According to r2SCAN+U+rVV10, ZnMoO$_4$(110) surface [No. 12] has a specific surface energy of 0.4 J/m².
At the DFT-r2SCAN level, Zn$_{15}$NbO$_{16}$(021) surface [No. 8] shows a specific surface energy of 0.9 J/m².
According to r2SCAN+rVV10, C$_8$O$_4$Se$_2$(012) surface [No. 58] has a specific surface energy of 0.2 J/m².
At the DFT-r2SCAN level, W$_6$Fe$_7$ μ phase(0001) surface shows a specific surface energy of 3.1 J/m².
At the r2SCAN+rVV10 level, the (0001) surface of MgAl2Te4 [R-3m] shows a specific surface energy of 0.1 J/m².
At the DFT-r2SCAN level, the (010) surface of GaSn15O32 [Fmmm] shows a specific surface energy of 1.3 J/m².
According to r2SCAN+U+rVV10, Ti$_2$SnO$_6$(0001) surface [No. 162] has a specific surface energy of 1.5 J/m².
At the r2SCAN+rVV10 level, K$_4$Sn$_3$Se$_8$(001) surface [No. 68] shows a specific surface energy of 0.3 J/m².
At the DFT-r2SCAN level, Zr$_2$V$_3$Si$_4$(101) surface [No. 14] shows a specific surface energy of 2.5 J/m².
At the DFT-r2SCAN level, the (10-10) surface of RbGe3NbO9 [P-6c2] shows a specific surface energy of 1.4 J/m².
At the r2SCAN+rVV10 level, BiTeCl(10-10) surface [No. 186] shows a specific surface energy of 0.5 J/m².
According to DFT-r2SCAN, MAX-phase Ta$_2$GaC(10-11) surface has a specific surface energy of 2.3 J/m².
According to r2SCAN+rVV10, the (331) surface of NiGaSn [F-43m] (no spin) has a specific surface energy of 1.3 J/m².
At the RPBE level, the (021) surface of NbPd6Au5 [Cmmm] shows a specific surface energy of 1.1 J/m².
At the DFT-r2SCAN level, MgAg$_6$Zn$_6$(011) surface [No. 71] shows a specific surface energy of 1.1 J/m².
At the DFT-r2SCAN level, SrCu$_4$Sn$_2$(310) surface [No. 140] shows a specific surface energy of 0.9 J/m².
At the r2SCAN+rVV10 level, SC16 GaAs(111) surface [No. 205] shows a specific surface energy of 0.8 J/m². Experiment gives GaAs (zinc-blende, F-43m) a surface energy of 0.86 J/m² ((110) face).
According to DFT-r2SCAN, KZnScS$_3$(130) surface [No. 63] has a specific surface energy of 0.4 J/m².
At the DFT-r2SCAN level, Cu$_2$Au$_6$Ga(100) surface [No. 136] shows a specific surface energy of 0.9 J/m².
According to DFT-r2SCAN, the (011) surface of Dy2Ni2Cu [Immm] (no spin) has a specific surface energy of 1.4 J/m².
At the DFT-PBEsol level, the (31-1) surface of Hf2Nb2C3 [C2/m] shows a specific surface energy of 2.2 J/m².
According to DFT-r2SCAN, the (0001) surface of Zr5Pb3 [P63/mcm] has a specific surface energy of 1.4 J/m².
At the DFT-r2SCAN level, antiperovskite Sr$_3$SnO(211) surface [No. 221] shows a specific surface energy of 0.8 J/m².
According to DFT-r2SCAN, BeGeN$_2$(301) surface [No. 21] has a specific surface energy of 2.5 J/m².
At the r2SCAN+rVV10 level, AgGaTeSe(011) surface [No. 24] shows a specific surface energy of 0.4 J/m².
According to DFT-r2SCAN, Zr$_{11}$Os$_4$(110) surface [No. 225] has a specific surface energy of 1.9 J/m².
According to r2SCAN+rVV10, Sr$_2$La$_2$O$_5$(010) surface [No. 64] has a specific surface energy of 1.1 J/m².
According to DFT-r2SCAN, Sc$_2$NiIr$_5$B$_2$(110) surface [No. 127] (alternate slab termination, spin-restricted) has a specific surface energy of 2.5 J/m².
At the r2SCAN+rVV10 level, the (023) surface of AlTi2O5 [Cmcm] shows a specific surface energy of 1.1 J/m².
According to DFT-PBEsol, Sc$_2$Au(210) surface [No. 62] has a specific surface energy of 1.5 J/m².
At the DFT-r2SCAN level, the (100) surface of SrMg3Zn12S16 [I-43m] shows a specific surface energy of 1.0 J/m².
According to DFT-r2SCAN, BaCa$_2$I$_6$(11-22) surface [No. 162] has a specific surface energy of 0.2 J/m².